formula, symmetry, method, remark, volume per atom [Å^3/atom]
EuB2, I4/mmm, HSE12s, not the ground state, 17
HfPt8, I4/mmm, r2SCAN+SOC, -, 16